{"formula": "MnFeAl", "sg": "P4/nmm, tetragonal", "xc": "PBEsol+DMFT", "largest lasting moment of a d shell in the paramagnet [μB]": 1.031, "largest instantaneous moment of a d shell [μB]": 2.035, "mass enhancement of the quasiparticles": 2.138}
{"formula": "Ba3HfTi2O9", "sg": "P-3m1, trigonal", "case": "Ni atom occupying a Ti lattice site, substituted fraction x = 1/4", "xc": "PBEsol+DMFT", "largest lasting moment of a d shell in the paramagnet [μB]": 0.026, "largest instantaneous moment of a d shell [μB]": 1.199}